DFT results

ordered In0.5Al0.25Ga0.25N (Cm), +1% biaxial strain in the (100) plane, other dimensions held
functional: DFT-PBEsol
mean nearest-neighbor separation: 1.988 Å
minimum distance from Ga to its nearest neighbors: 1.977 Å
maximum first-shell Ga–neighbour separation r_max: 2.022 Å

GeSnSi2O8 (P3)
functional: DFT (r2SCAN)
computed band-gap energy: 3.37 eV

MnVAsSb (P3m1)
functional: DFT-PBEsol
near-Fermi-level density of states (DOS, window half-width ≈ 0.2 eV): 0.745 states/eV per atom
average Fermi velocity: 2.141 10⁵ m/s
spin polarisation near the Fermi level: -12.82 %
max. atomic spin moment m_s: 2.744 μ_B

Cd3S2Se (P3m1), -2% biaxial strain in the (0001) plane
functional: GW (G0W0 from PBE)
computed band-gap energy: 1.22 eV